Q: What does DFT-r2SCAN give for BeCd4S5 [#82]?
A: The mean atomic volume is 22.6 Å³ per atom.

Task: estimate the MACE-MPA-0 (machine-learned potential) result for HfZr3Ta4N4 [I4mm].
Answer: mean atomic volume 14.2 Å³ per atom

Q: What does r2SCAN+rVV10 give for VTiCN [#160] (at 7.5 GPa)?
A: The mean atomic volume is 9.0 Å³ per atom.

Q: What does r2SCAN+D3(BJ)-ATM give for Na7TaO6 [#146]?
A: The mean atomic volume is 12.8 Å³ per atom.

Task: estimate the DFT-PBEsol result for ScGaAl2N4 [#99] (at 4 GPa).
Answer: mean atomic volume 9.3 Å³ per atom

Task: estimate the DFT-PBEsol result for GaAl3N4 [P-4m2] (-1% biaxial strain in the (100) plane).
Answer: mean atomic volume 10.5 Å³ per atom

Task: estimate the DFT (LDA) result for Y2TeSe3 [#115].
Answer: mean atomic volume 23.2 Å³ per atom

Task: estimate the DFT-r2SCAN result for Ba4MgZn3Ge4 [#121].
Answer: mean atomic volume 26.9 Å³ per atom

Q: What does MACE-MPA-0+D3(BJ) (machine-learned potential) give for In4SeS3 [Cm]?
A: The mean atomic volume is 27.9 Å³ per atom.

Q: What does DFT-r2SCAN give for AuAsTe4 [#12] (-0.75% uniaxial strain parallel to [100])?
A: The mean atomic volume is 26.9 Å³ per atom.

Task: estimate the PET-OMAD-S (machine-learned potential) result for Ga2AlN3 [I-4m2] (at 5 GPa).
Answer: mean atomic volume 10.8 Å³ per atom

Q: What does DFT-r2SCAN give for Co2Sn2Si [#164]?
A: The mean atomic volume is 17.3 Å³ per atom.